Computed values

crystal, symmetry, case, functional, remark, result
Al(dmap)Cl adsorbed on Al/Ni-terminated NiAl(110), -, dmap: 1-dimethylamino-2-propoxide, r2SCAN+rVV10//rev-vdW-DF2, the same calculation in rev-vdW-DF2 missed its lab check, "formation energy (against Al(s), CH4(g), H2O(g), NH3(g), HCl(g) and H2(g)) 0.21 eV"
iridium monosilicide, Pnma, "isolated [100] wire in vacuum, 0.62 nm in diameter,, 12 atoms/cell, cell formula Ir6Si6", PBEsol on rescaled r2SCAN geometries, functionals differ widely on its moments, highest atom-resolved magnetic moment 0.18 μB; minimum atomic magnetic moment m_min (negative when opposite to the largest moment) 0.00 μB; net magnetic moment per 12-atom cell (sum of atomic moments) 0.50 μB
gas-phase reaction SnMe(NMe2)3 + H2O → Sn(NMe2)3(OH) + CH4, -, -, transition-state theory on CCSD(T)//PBE0-D3(BJ), not checked against measurements; the barrier from the reactants' complex may be much higher, log10 of the pseudo-first-order rate constant in s⁻¹ at 100 Pa of co-reactant and 200 °C -13.5; log10 of the pseudo-first-order rate constant in s⁻¹ at 100 Pa of co-reactant and 300 °C -10.8; log10 of the pseudo-first-order rate constant in s⁻¹ at 100 Pa of co-reactant and 400 °C -8.8
gas-phase dissociative ionization e⁻ + Mg(NHMe)2 → Mg(NHMe)⁺ + NHMe + 2 e⁻, -, -, CCSD(T)//ωB97X-D3(BJ), not checked against measurements, thermodynamic threshold energy at 0 K 10.24 eV